Simulation summary

TlBi2O4F (#12) by RPA@r²SCAN (remark: doubtful: it includes the strain energy of another functional's geometry) → ΔEf -1.35 eV atom⁻¹
BAl6Sb6As (#160) by LDA (remark: doubtful: it includes the strain energy of another functional's geometry) → ΔEf -0.02 eV atom⁻¹
Sr2CaPd3Si6 (C2/m) by LDA → ΔEf -0.67 eV atom⁻¹
RuZrC (#189) by r²SCAN → ΔEf -0.38 eV atom⁻¹
ZnSc2GeN4 (#82) by GGA-PBEsol → ΔEf -0.95 eV atom⁻¹
WS3 (tungsten(VI) sulfide) (#191) by r²SCAN → ΔEf -0.12 eV atom⁻¹
Al3In2P4As (#160) by r²SCAN-L → ΔEf -0.52 eV atom⁻¹
RhMoZrHf (#99) by MACE-MPA-0 (machine-learned potential) → ΔEf -0.50 eV atom⁻¹
ZrTiHf2N4 (#10) by optB86b-vdW (remark: doubtful: it includes the strain energy of another functional's geometry) → ΔEf -1.96 eV atom⁻¹
CuCo2Ta (#123) by HSE06 (remark: doubtful: it includes the strain energy of another functional's geometry) → ΔEf 0.22 eV atom⁻¹
W4TiSc (#216) by HSE06 (remark: doubtful: it includes the strain energy of another functional's geometry) → ΔEf 0.10 eV atom⁻¹
PbSn2Si (#5) by PET-MAD-S 1.6 (machine-learned potential) → ΔEf 0.17 eV atom⁻¹
Ag4CsRbP2 (#119) by r²SCAN → ΔEf -0.21 eV atom⁻¹
Al3As3Si3SeS2 (P31m) by PET-OMat-S+D3(BJ) (machine-learned potential) → ΔEf -0.44 eV atom⁻¹
MoNbAl6 (Cmmm) by GGA-PBEsol → ΔEf -0.35 eV atom⁻¹
Sc2SeS2 (#43) by vdW-DF3-opt2 (remark: doubtful: it includes the strain energy of another functional's geometry) → ΔEf -2.00 eV atom⁻¹
Sn2Pb3SeTe4 (#107) by PET-OMAD-S (machine-learned potential) → ΔEf -0.36 eV atom⁻¹
Sn2Ag (#166) by HSE06 → ΔEf 0.10 eV atom⁻¹
ZnRh2Hf (#123) by LDA → ΔEf -0.85 eV atom⁻¹
CuNa4RbO2Se (#123) by LDA → ΔEf -1.15 eV atom⁻¹
AlInTiHf (#99) by MS2 → ΔEf -0.34 eV atom⁻¹
Zn2MgTe3 (#156) by PET-MAD-S 1.6 (machine-learned potential) → ΔEf -0.74 eV atom⁻¹
B2S3 (boron trisulfide) (#36) by r²SCAN+D3(BJ) → ΔEf -0.51 eV atom⁻¹; vs observed: B2S3 (phase not stated): formation enthalpy = -60.3 kcal/mol (298 K)
Rb2Cs2OIBr (#107) by GGA-PBEsol → ΔEf -1.49 eV atom⁻¹
ordered Hf1.5Zr0.5Sn (#115) by PET-OMAD-S (machine-learned potential) → ΔEf -0.40 eV atom⁻¹
SrAl2O4 (strontium monoaluminate) (#62) by SevenNet-0 (machine-learned potential) → ΔEf -2.92 eV atom⁻¹; vs observed: SrAl2O4 (P21): formation enthalpy = -2340.5 kJ/mol, or -3.4654 eV/atom (298 K)
AlMoNb2 (#131) by LDA → ΔEf -0.21 eV atom⁻¹
KZnAuSe2 (Cmme) by MS1 → ΔEf -0.71 eV atom⁻¹
As4Se4I3Br (#8) by rVV10 → ΔEf -0.37 eV atom⁻¹
CuIrHf2 (#225) by AM05 → ΔEf -0.55 eV atom⁻¹
In2Ga5P3As4 (R3m) by GGA-PBEsol → ΔEf -0.28 eV atom⁻¹
Hg7S6Se (#160) by BEEF-vdW → ΔEf -0.06 eV atom⁻¹